Computed values

[r²SCAN] Pr-Pt compound PrPt [Pnma, orthorhombic]: intensity reflection coefficient at 450 nm = 51 %, intensity reflection coefficient at 550 nm = 46 %, intensity reflection coefficient at 633 nm = 42 %, intensity reflection coefficient at 650 nm = 42 %
[r²SCAN] Cr-Ru-Ga compound CrRu4Ga3 [I4/mmm, tetragonal]: intensity reflection coefficient at 450 nm = 51 %, intensity reflection coefficient at 550 nm = 50 %, intensity reflection coefficient at 633 nm = 51 %, intensity reflection coefficient at 650 nm = 51 %
[r²SCAN] MgRh4Sn6 [I-42m]: intensity reflection coefficient at 450 nm = 49 %, intensity reflection coefficient at 550 nm = 48 %, intensity reflection coefficient at 633 nm = 45 %, intensity reflection coefficient at 650 nm = 44 %
[r²SCAN] nickel indium telluride Ni2InTe [Pbcm, orthorhombic]: intensity reflection coefficient at 450 nm = 49 %, intensity reflection coefficient at 550 nm = 55 %, intensity reflection coefficient at 633 nm = 55 %, intensity reflection coefficient at 650 nm = 56 %
[r²SCAN] LaRhBi [Pnma]: intensity reflection coefficient at 450 nm = 44 %, intensity reflection coefficient at 550 nm = 45 %, intensity reflection coefficient at 633 nm = 41 %, intensity reflection coefficient at 650 nm = 41 %
[r2SCAN+rVV10] BaAuSb2 [Cmcm]: intensity reflection coefficient at 450 nm = 42 %, intensity reflection coefficient at 550 nm = 43 %, intensity reflection coefficient at 633 nm = 44 %, intensity reflection coefficient at 650 nm = 44 %
[r²SCAN] Mg-In-Ga compound Mg6In5Ga [C2/m, monoclinic]: intensity reflection coefficient at 450 nm = 83 %, intensity reflection coefficient at 550 nm = 75 %, intensity reflection coefficient at 633 nm = 70 %, intensity reflection coefficient at 650 nm = 76 %
[r2SCAN+rVV10] CuAgAs2Se4 [Fmm2, orthorhombic]: intensity reflection coefficient at 450 nm = 49 %, intensity reflection coefficient at 550 nm = 56 %, intensity reflection coefficient at 633 nm = 62 %, intensity reflection coefficient at 650 nm = 63 %
[r²SCAN] Pd2PbBi [Cm]: intensity reflection coefficient at 450 nm = 62 %, intensity reflection coefficient at 550 nm = 64 %, intensity reflection coefficient at 633 nm = 65 %, intensity reflection coefficient at 650 nm = 66 %
[r²SCAN] magnesium copper arsenide MgCuAs2 [Fmmm, orthorhombic]: intensity reflection coefficient at 450 nm = 35 %, intensity reflection coefficient at 550 nm = 37 %, intensity reflection coefficient at 633 nm = 43 %, intensity reflection coefficient at 650 nm = 47 %
[r²SCAN] Ta-Ru-Sn compound Ta4Ru5Sn [P4/mmm, tetragonal]: intensity reflection coefficient at 450 nm = 54 %, intensity reflection coefficient at 550 nm = 52 %, intensity reflection coefficient at 633 nm = 48 %, intensity reflection coefficient at 650 nm = 47 %
[r²SCAN] BaPd4Ge [C2/m]: intensity reflection coefficient at 450 nm = 48 %, intensity reflection coefficient at 550 nm = 48 %, intensity reflection coefficient at 633 nm = 51 %, intensity reflection coefficient at 650 nm = 52 %